{"formula": "ordered Mo0.25W0.75N", "sg": "Amm2, No. 38", "xc": "DFT-LDA", "theoretical band gap [eV]": 0.00}
{"formula": "GaAsSSe3", "sg": "P1, No. 1", "xc": "HSE06 hybrid DFT", "theoretical band gap [eV]": 2.08}